First-principles data

* hexagonal Li₂Ba₂SbBi (No. 187), magnesium replacing lithium (next to 3 Bi), sublattice concentration 1/8: HSE calculated largest gap near EF 0.869 eV, calculated energy gap between occupied and unoccupied states 0.000 eV
* ZrTaCo2Ni2 (Imm2): WC calculated bandgap energy 0.0 eV
* Ba5Ta4O15 (P-3m1), Na substituting for Ta (3-fold site), 1 in 4: r²SCAN lattice constant a 5.821 Å, unit cell dimension c 12.16 Å, mean dopant–neighbour distance over the 3 closest atoms 2.299 Å, relative change in mean atomic volume 3.334 %
* orthorhombic LiKO (No. 64), (001) slab, 12.8 Å thick layer: HSE IP 4.9 eV
* tetragonal InTl₄Br₅ (No. 87), (110) slab, 22.0 Å thick layer: r²SCAN+SOC IP 5.2 eV
* orthorhombic CoFe₂Mn₂ (No. 69): HSE calculated bandgap energy 0.0 eV
* Sc4Ir2In (R-3m), Pd substituting for Ir, 1 in 8: r²SCAN+SOC density of states N(E) averaged over approximately EF ± 0.4 eV 0.532 states/eV per atom
* La2ScTiO6 (P21/c), (010) surface, 11.3 Å film: r²SCAN+D3(BJ)-ATM (remark: doubtful: it includes the strain energy of another functional's geometry) specific surface energy 1.4 J/m2
* trigonal MnY₆As₂ (No. 157), zinc replacing arsenic, sublattice concentration 1/6: GGA-PBEsol lattice constant a 7.726 Å, unit cell dimension c 4.206 Å, mean dopant–neighbour distance over the 9 closest atoms 3.085 Å, relative change in mean atomic volume 0.687 %
* SrH4O2Cl2 (C2/c), S substituting for Cl, 1 in 8: HSE06+D3(BJ) calculated largest gap near EF 3.522 eV, calculated energy gap between occupied and unoccupied states 2.158 eV, net spin magnetic moment per cell 1 μ_B, largest local spin magnetic moment μ_spin 0.504 μ_B
* monoclinic NiPt₂Co₃Fe₂ (No. 5), silver replacing nickel, sublattice concentration 1/4: HSE12s (remark: doubtful: the cells may be in different spin or electronic states, so their differences needn't come from the stated change) density of states N(E) averaged over approximately EF ± 0.4 eV 0.287 states/eV per atom, spin polarization near the Fermi level -29.18 %, net spin magnetic moment per cell 56.55 μ_B, largest local spin magnetic moment μ_spin 3.545 μ_B
* AuCuSn2 (P1), neutral Cu interstitial, 24-atom cell, from the pure elements: r²SCAN energy of formation 0.3 eV
* orthorhombic Mn₃V₆Ti₂Zr (No. 71): MACE-MPA-0 (machine-learned potential) formation enthalpy -0.1 eV/atom
* cubic NiSbTe (No. 198), (001) slab, 6.3 Å thick layer: N12 calculated bandgap energy 0.0 eV
* Ca3AgIn2 (P4/mmm): PET-OMAD-S (machine-learned potential) mean atomic volume 26 Å³ per atom
* AgTiZr, thin film exposing the (100) face, thickness ~9 Å, Li replacing the outermost Ag atoms: HSE calculated bandgap energy 0.0 eV